Computed values

Task: estimate the PET-OMat-S (machine-learned potential) result for VIr2Zn (space group P4/mmm) (-1% biaxial strain in the (001) plane) (remark: without LO-TO splitting).
Answer: highest phonon wavenumber at q = 0 (without LO–TO splitting) 269 cm-1

Q: What does PBEsol+SOC give for BaPdH6 (space group R-3m)?
A: The elastic stiffness c13 is 22.32 GPa, the elastic stiffness c33 is 47.06 GPa, the elastic stiffness c44 is 19.46 GPa, the VRH Poisson's ratio is 0.257, the isotropic aggregate VP is 3.576 km/s and the polycrystalline transverse sound velocity is 2.047 km/s.

Task: estimate the HLE16 result for NaBrF₂ (space group P6₃/mmc, No. 194) (at a pressure of 12 GPa).
Answer: average high-frequency dielectric constant 2.282 and direction-averaged n(0) 1.511

Q: What does DFT-PBEsol give for SnGe₃RuP₄ (space group P1, No. 1) (remark: doubtful)?
A: The average high-frequency dielectric constant is 19.07 and the direction-averaged n(0) is 4.367.

Q: What does DFT-r2SCAN give for K2CdSnS3Se (space group Cm)?
A: The conduction-band effective mass is 0.29 m₀.

Task: estimate the HSEsol result for MgPd2Ag3 (space group P6/mmm).
Answer: near-Fermi-level density of states (DOS, window half-width ≈ 0.2 eV) 0.235 states/eV per atom, shear modulus (VRH average) 37.87 GPa, VRH-averaged elastic modulus E 101.5 GPa, elastic stiffness c11 148.0 GPa, elastic stiffness c12 92.04 GPa and elastic stiffness c13 65.78 GPa

Q: What does DFT-r2SCAN give for TaZnGaGe (space group I4̄m2, No. 119)?
A: The crystal density is 10.40 g/cm3, the mean nearest-neighbour distance is 2.641 angstrom, the lattice constant a is 3.735 angstrom, the c-axis length is 8.900 angstrom and the ⟨dNN⟩ (Ge site, 12-fold coordination) is 2.817 angstrom.

Q: What does DFT-PBEsol give for Sr₂TiPbO₆ (space group C2/m, No. 12)?
A: The shear modulus (VRH average) is 62.14 GPa, the VRH-averaged elastic modulus E is 163.7 GPa, the VRH Poisson's ratio is 0.317, the isotropic aggregate VP is 5.907 km/s and the polycrystalline transverse sound velocity is 3.059 km/s.

Task: estimate the DFT-PBEsol result for PtNi₄ (space group I4/m, No. 87) (under uniaxial strain of -1.5% in the [110] direction).
Answer: magnetic moment 0.58 Bohr magnetons per atom

Q: What does DFT (LDA) give for Cs2SnHgI6 (space group R-3)?
A: The atomic volume is 41.8 Å3/atom.

Q: What does r2SCAN+rVV10 give for Zr₂NiSi (space group P2₁/m, No. 11)?
A: The ΔHf is -0.74 eV per atom.

Q: What does r2SCAN+D3(BJ) give for Nb₂TiSnS₈ (space group P1̄, No. 2)?
A: The lattice constant a is 6.732 angstrom, the b lattice parameter is 6.762 angstrom, the c-axis length is 7.027 angstrom, the crystal density is 4.064 g/cm3, the mean nearest-neighbour distance is 2.465 angstrom and the minimum first-shell coordination distance d_min of S is 2.439 angstrom.

Task: estimate the HISS result for Nb₂CoSi₂ (space group Immm, No. 71).
Answer: calculated band gap Eg 0.00 eV

Q: What does DFT-PBEsol give for AlAsTe₂ (space group R3m, No. 160)?
A: The crystal density is 5.881 g/cm3, the mean nearest-neighbour distance is 2.819 angstrom, the lattice constant a is 3.934 angstrom, the c-axis length is 22.57 angstrom and the ⟨dNN⟩ (Al site, 6-fold coordination) is 2.931 angstrom.

Task: estimate the SCAN+rVV10 result for MgCd₂HgTe₄ (space group P4̄2m, No. 111).
Answer: ΔHf -0.49 eV per atom

Task: estimate the SevenNet-0 (machine-learned potential) result for double perovskite Ba₂InSbO₆ (remark: without LO-TO splitting).
Answer: highest phonon wavenumber at q = 0 (without LO–TO splitting) 706 cm-1